Computed values

Q: What does r2SCAN give for Zn6MgSc5 (No. 71)?
A: The bare conduction-electron plasma energy Ep is 3.56 eV, the minimum unscreened plasma energy over polarizations is 3.05 eV, the lowest plasmon frequency is 13.40 eV, the absorptance averaged over the solar spectrum in the opaque limit is 45 %, the visible light transmission (VLT) through a 10 nm film is 28 % and the hyperbolic bandwidth is 0.00 eV.

Q: What does r2SCAN give for CuLaGe2 (No. 63)?
A: The bare conduction-electron plasma energy Ep is 3.62 eV, the minimum unscreened plasma energy over polarizations is 2.57 eV, the lowest plasmon frequency is 14.56 eV, the plasmonic quality factor −ε1/ε2 at 633 nm is 0.08, the absorptance averaged over the solar spectrum in the opaque limit is 42 % and the visible light transmission (VLT) through a 10 nm film is 24 %.